Calculated properties

Sc<sub>2</sub>PAs (R-3m) by HSE06 => electronic density of states near the Fermi level (within about 0.2 eV) 0.086 states/eV per atom
IrMnTi<sub>4</sub>, slab cut parallel to the (110) plane, about 8 Å thick, with Cu for the outermost Ir by HISS => electronic density of states near the Fermi level (within about 0.2 eV) 0.514 states/eV per atom
NiSi2P3 (Imm2) by WC => electronic density of states near the Fermi level (within about 0.2 eV) 0.239 states/eV per atom
Sn<sub>2</sub>Ni<sub>4</sub>YLa (P-6m2), (11-20) slab, 6.5 Å film by HSE06 => electronic density of states near the Fermi level (within about 0.2 eV) 0.520 states/eV per atom
Pt<sub>3</sub>V, slab cut parallel to the (001) plane, about 9 Å thick ({0001} on the underlying hexagonal axes), with Rh for the outermost Pt by r2SCAN => electronic density of states near the Fermi level (within about 0.2 eV) 1.141 states/eV per atom
Zn<sub>4</sub>CaSr<sub>5</sub> (P4/mmm), (110) slab, 5.4 Å film by HSE06 (remark: doubtful) => electronic density of states near the Fermi level (within about 0.2 eV) 0.685 states/eV per atom
Mg2In7 (P-31m), (0001) surface, 14.4 Å film by HSEsol (remark: doubtful) => electronic density of states near the Fermi level (within about 0.2 eV) 0.361 states/eV per atom
La2AsSe (I41/amd), (001) surface, 12.1 Å film by r2SCAN => electronic density of states near the Fermi level (within about 0.2 eV) 0.403 states/eV per atom
AuZr<sub>3</sub> (P4/mmm) by PBEsol => electronic density of states near the Fermi level (within about 0.2 eV) 0.731 states/eV per atom
In<sub>5</sub>Ag (Cmmm), (010) slab, 19.6 Å film by PBEsol (remark: doubtful) => electronic density of states near the Fermi level (within about 0.2 eV) 0.380 states/eV per atom
Cu<sub>5</sub>Ni<sub>6</sub>Ta (P2/m), (001) slab, 12.2 Å film by r2SCAN => electronic density of states near the Fermi level (within about 0.2 eV) 0.582 states/eV per atom
CuYP (I4<sub>1</sub>md), (110) slab, 6.9 Å film by WC => electronic density of states near the Fermi level (within about 0.2 eV) 0.462 states/eV per atom
HfScMg, slab cut parallel to the (100) plane, about 8 Å thick by HSE12+SOC => electronic density of states near the Fermi level (within about 0.2 eV) 0.623 states/eV per atom
NiHf<sub>2</sub>Si<sub>2</sub> (C2/m) by vdW-DF3-opt2 => electronic density of states near the Fermi level (within about 0.2 eV) 0.545 states/eV per atom
AgIr<sub>2</sub>Mg<sub>3</sub> (P4/mmm), (110) slab, 4.5 Å film by r2SCAN (remark: doubtful) => electronic density of states near the Fermi level (within about 0.2 eV) 0.776 states/eV per atom
Hf2TaSe4Te2 (C2/m) by SCAN+rVV10 => electronic density of states near the Fermi level (within about 0.2 eV) 0.344 states/eV per atom
NiIr<sub>3</sub> (P4/mmm), (110) slab, 5.7 Å film by r2SCAN+rVV10 => electronic density of states near the Fermi level (within about 0.2 eV) 1.261 states/eV per atom
Pd<sub>4</sub>Sr<sub>2</sub>P<sub>3</sub> (I-4m2), (100) slab, 4.2 Å film by PBEsol => electronic density of states near the Fermi level (within about 0.2 eV) 0.547 states/eV per atom
InSc<sub>2</sub>N (Cmcm), (001) slab, 6.7 Å film by r2SCAN+D3(BJ)-ATM => electronic density of states near the Fermi level (within about 0.2 eV) 0.545 states/eV per atom
PdK<sub>4</sub>As<sub>2</sub> (R-3m), (11-20) slab, 8.3 Å film by v2-sregTM => electronic density of states near the Fermi level (within about 0.2 eV) 0.851 states/eV per atom
CuPt<sub>2</sub>Co<sub>2</sub> (Imm2) by HISS => electronic density of states near the Fermi level (within about 0.2 eV) 0.305 states/eV per atom, spin polarisation near the Fermi level -20.82 %, largest single-site spin moment (m<sub>max</sub>) 2.375 μB
In<sub>6</sub>Mg<sub>2</sub>Sr (Immm) by PBEsol => electronic density of states near the Fermi level (within about 0.2 eV) 0.344 states/eV per atom, G<sub>H</sub> 15.10 GPa, aggregate Young's modulus Y (VRH) 40.24 GPa, VRH Poisson's ratio 0.333, polycrystalline longitudinal sound velocity 3.264 km s⁻¹, transverse wave speed c<sub>T</sub> in a polycrystalline solid 1.635 km s⁻¹
La3Mn2N5 (Immm), (100) surface, 3.6 Å film by LDA (remark: not the ground state) => electronic density of states near the Fermi level (within about 0.2 eV) 0.301 states/eV per atom, spin polarisation near the Fermi level 40.82 %, largest single-site spin moment (m<sub>max</sub>) 3.643 μB
Mn<sub>2</sub>LuGe<sub>2</sub> (I4/mmm), (100) slab, 7.7 Å film by r2SCAN => electronic density of states near the Fermi level (within about 0.2 eV) 0.436 states/eV per atom, spin polarisation near the Fermi level -10.19 %, largest single-site spin moment (m<sub>max</sub>) 3.932 μB
RuThSi<sub>3</sub> (I4mm), (100) slab, 4.2 Å film by r2SCAN+SOC => electronic density of states near the Fermi level (within about 0.2 eV) 0.599 states/eV per atom
CuAuBa<sub>2</sub> (Amm2) by HSE06 => electronic density of states near the Fermi level (within about 0.2 eV) 0.621 states/eV per atom, avg. Fermi velocity v<sub>F</sub> 4.863 10⁵ m/s
Al<sub>5</sub>Ni<sub>3</sub>Pt<sub>2</sub> (P2/m), (110) slab, 8.2 Å film by PBEsol => electronic density of states near the Fermi level (within about 0.2 eV) 0.538 states/eV per atom
Ga2Al3 (R-3m), (10-11) surface, 10.0 Å film by MGGAC => electronic density of states near the Fermi level (within about 0.2 eV) 0.377 states/eV per atom
Pd<sub>6</sub>La<sub>2</sub>P (R-3m) by OFR2 => electronic density of states near the Fermi level (within about 0.2 eV) 0.559 states/eV per atom
Al<sub>2</sub>Ti (Pmmn) by LDA => electronic density of states near the Fermi level (within about 0.2 eV) 0.733 states/eV per atom
YbNi2Si2 (I4/mmm), (100) surface, 5.8 Å film by r2SCAN (remark: doubtful) => electronic density of states near the Fermi level (within about 0.2 eV) 1.483 states/eV per atom
InAg<sub>2</sub>Mg<sub>2</sub>, slab cut parallel to the (100) plane, about 8 Å thick (on the ordered crystal's own axes) by HSE06 => electronic density of states near the Fermi level (within about 0.2 eV) 0.357 states/eV per atom